crystal & symmetry & case & method & remark & result \\
\hline
H2* on Si-terminated C54-TiSi2(111) & - & - & optB88-vdW//rev-vdW-DF2 & the same calculation in rev-vdW-DF2 missed its lab check & binding energy to the surface (negative if bound) -0.07 eV \\
trigonal NbLiO3 & - & Cu_Li center, optimal growth conditions for doping, Cu at 0 eV and Li at -3.01 eV on a chemical-potential scale where the pure elements are 0 & r²SCAN with HSE06 band edges & not checked against measurements & formation energy in the +4 charge state with the Fermi level at the valence band maximum -6.08 eV; formation energy in the +3 charge state with the Fermi level at the valence band maximum -5.40 eV; formation energy in the +2 charge state with the Fermi level at the valence band maximum -4.57 eV; formation energy in the +1 charge state with the Fermi level at the valence band maximum -2.53 eV; formation energy in the 0 charge state with the Fermi level at the valence band maximum 0.48 eV; E_form (E_F at midgap) -0.01 eV \\
zinc-blende Ge0.5Si0.5 & - & Ga_Si center, ordered structure, -1 charge state & HSE06 & - & Ga-Ge bond length (4 nearest Ge atoms) 2.42 Å; force constant k of the Ga–Ge stretch (4 nearest Ge atoms) 7.3 eV/Å² \\
ZnO (zinc oxide) & No. 186 & wurtzite-type, sheared along [-12-10] on (10-10) with the remaining stresses relaxed to zero & PBEsol & - & true shear stress at a shear strain of 21% 6.64 GPa; true shear stress at a shear strain of 24.5% 6.91 GPa; true shear stress at a shear strain of 28% 6.63 GPa \\
gas-phase reaction IrF6 + NH3 → IrF5(NH2) + HF & - & - & ωB97M(2)//PBE0-D3(BJ) & not checked against measurements; a ground state's spin is unsure & enthalpy change of the reaction at 298 K -69.1 kJ/mol \\
Ag & Fm-3m & free-standing 3.05 nm thick (110) film, 21 atomic layers, 300 K, current along [001] & r2SCAN & not checked against measurements & ballistic conductance per unit width 30.0 G₀/nm; ballistic conductance normalised to cross-sectional area 0.763 ×10¹⁵ S/m²; conductance per unit cross section relative to bulk in the ballistic limit 0.891; electrical conductivity normalized to the bulk value for the same constant relaxation time 0.773 \\
amorphous oxide with a metal composition of In:Ga:Zn = 5:1:3 & - & O atom (bonded to 1 In and 3 Zn; 3.05 Å from the defect) at an O vacancy holding one H (charge +1; as H on metal; the missing O was bonded to 2 In, 1 Ga and 1 Zn; nearest metals Ga at 2.0 Å, In at 2.3 Å, In at 2.5 Å, Zn at 2.5 Å and In at 3.4 Å) & LAK on r²SCAN geometries & such values missed their lab check; a learned potential made the glass & C_Q(¹⁷O) 1.34 MHz \\
amorphous-phase AlN & - & reaction Al-N + H2 → Al-H + H-N of one molecule with one Al-N bond, at one 2.04 Å bond picked for a low transition state, with the attacked Al bonded to 4 N, and the leaving N to 4 Al at angles of 87°, 114° and 116° to the bond, in the product & r²SCAN+rVV10 & a learned potential made the glass & Bader charge on the attacked Al atom 2.36 e; Bader charge on the leaving N atom -2.01 e; net Bader charge on the reacting molecule's attacking H -0.75 e; transferred-H Bader charge 0.35 e \\
a free-standing (100) film of 5 cation layers cut from non-polar orthorhombic (Pbcn) Hf0.5Zr0.5O2 & - & indexed on a 4.9 × 5.7 × 5.2 Å cell, Hf and Zr in alternate planes, bare & HSE06 on r²SCAN+rVV10 geometries & not checked against measurements; the k-mesh can miss a band edge & electron affinity from the bulk CBM, averaged over both surfaces 2.40 eV \\
wurtzite CdSe & P63mc & interstitial F & r²SCAN+rVV10 & - & nearest-neighbour F–Se distance, charge state +1 1.86 Å \\
the reaction CH3C(CH3)NCHC* → CH3C(CH2)NCHC* + H* on Si-terminated NiSi2(111) & - & - & RPBE//rev-vdW-DF2 & not checked against measurements & reaction energy for separately adsorbed reactants and products 0.20 eV \\
tricarbonyl(1,3-cyclohexadiene)ruthenium adsorbed on bare Cu2O(111) & - & molecular adsorption, coverage 0.81 nm⁻² & ωB97M-V//r²SCAN+rVV10 & not checked against measurements; a bond of the surface opens & ΔE_ads (negative means binding) -1.57 eV \\
Lu4Ni13C4 (lutetium nickel carbide) & No. 65 & r2SCAN cell and atomic positions, with b > a > c & r²SCAN + spin-orbit coupling & - & ⟨v_F⟩ 2.22 ×10⁵ m/s \\
amorphous oxide with a metal composition of In:Ga:Zn = 1:3:6 & - & Zn atom (bonded to 4 O; to 5 O without the defect; 2.53 Å from the defect) at an O vacancy (charge 0; the missing O was bonded to 2 Ga and 2 Zn; nearest metals Ga at 1.4 Å, Ga at 1.6 Å, Zn at 2.1 Å, Zn at 2.5 Å and Zn at 3.3 Å) & r2SCAN & such values missed their lab check; a learned potential made the glass & C_Q(⁶⁷Zn) 38.9 MHz; quadrupole asymmetry parameter η 0.68 \\
the gas-phase dissociative electron attachment e⁻ + WO2(OEt)2 → WO(OEt)2 + O⁻ & - & - & PBE0-D3(BJ)//ωB97X-D3(BJ) & not checked against measurements & thermochemical onset at 0 K 5.55 eV \\
amorphous oxide with a metal composition of In:Ga:Zn = 1:1:2 & - & O atom (bonded to 3 In and 1 Zn; 3.48 Å from the defect) at interstitial H (charge -1; as H on metal; nearest metals Ga at 1.6 Å, Zn at 1.9 Å, Zn at 2.3 Å, In at 3.0 Å and Zn at 3.2 Å) & r2SCAN & not checked against measurements; a learned potential made the glass; usually not the lowest form at this charge; includes a lasting rearrangement of the glass; without the cell's charged background, about 0.2 eV higher per unit of positive charge; with the core hole its sign may differ & O 1s binding energy shift in the initial-state approximation, relative to the O mean in the pristine film 0.28 eV; initial-state oxygen 1s core-electron binding energy minus that of the same atom without the defect 0.02 eV \\
Hf-Cd compound Hf2Cd & No. 139 & at the r2SCAN equilibrium geometry & HSE06 + Boltzmann transport with a constant mean free path & the same calculation in r2SCAN missed its lab check; a component's sign depends on the scattering that is assumed & weak-field ordinary Hall coefficient at 295 K with the magnetic field along the a axis 11.2 ×10⁻¹⁰ m³/C; low-field ordinary Hall coefficient R_H at 295 K for B ∥ c -3.98 ×10⁻¹⁰ m³/C; ordinary Hall effect (OHE) coefficient averaged over orientations at 295 K (weak field, negative for electrons) 6.15 ×10⁻¹⁰ m³/C \\
pristine W(110) & - & iodoethane adsorbed, in-plane cell area 1.13 nm², pressure of the gas 10 Pa & transition-state theory on r²SCAN+rVV10 & - & lg θ_eq for molecular adsorption at 250 °C, with no reactions considered 0.0 \\
Pca2₁ ZrO2 with Ba on 6.25% and W on 6.25% of the cation sites & - & fully relaxed, one Zr28Ba2W2O64 special quasirandom structure (SQS), single-domain, x_1 along the long axis and x_3 along P, with P referenced to fluorite & LDA & not checked against measurements; functionals disagree widely & piezoelectric stress constant e33 -2.45 C m⁻² \\
elementary step Ta(CH3)Cl4* + * → TaCl4* + CH3* on Al-terminated Al3Ta(110) & - & - & harmonic transition-state theory on rev-vdW-DF2 & this method missed its lab check on barriers; the program warned about an electronic state & log10 of the reverse reaction rate per site in s⁻¹ at unit coverages and 300 °C 0.1 \\
25% Zr-substituted polar orthorhombic HfO2 (Pca21) with layer-by-layer dopant filling of adjacent cation planes normal to b & - & fully relaxed Hf24Zr8O64 supercell, single-domain, x_1 along the long axis and x_3 along P, with P referenced to fluorite & HSE06 & not checked against measurements & elastic stiffness constant C44 97 GPa; elastic stiffness constant C55 91 GPa; elastic stiffness constant C66 133 GPa \\
free pair of neutral sulfur and titanium atoms & - & lowest-energy state found, with respect to the isolated atoms & scalar-relativistic PBE0 & not checked against measurements & pair potential V(r) at r = 0.45 Å 1040.2 eV; pair potential V(r) at r = 0.5 Å 779.6 eV; pair potential V(r) at r = 0.6 Å 466.6 eV; pair potential V(r) at r = 0.7 Å 298.0 eV; pair potential V(r) at r = 0.8 Å 186.3 eV; pair potential V(r) at r = 0.9 Å 113.3 eV \\
N-for-O substitution in amorphous Ga-Zn oxide with 1 Ga to every 5 Zn & - & O site with d(O–Ga) = 1.80 Å and d(O–Zn) = 1.89, 1.98 Å in the defect-free cell, ε_F at CBM, μ = ½E(N2) and ½E(O2) & HSE06 (relaxed in HSE06) & a learned potential made the glass; not checked against measurements, and a related check on crystals missed; one site in one model & defect formation energy, q = +1 5.94 eV; defect formation energy, q = 0 4.48 eV; defect formation energy, q = -1 4.23 eV \\
wurtzite GaN & - & N_i center, charge +2, C1 but nearly Cs symmetry, local vibrational mode: the 2nd highest of 3, mostly of atoms other than the defect's N, in a phonon gap & PBEsol at r²SCAN's lattice & its lab check passed, but had no case like this & wave number within the harmonic approximation 475 1/cm \\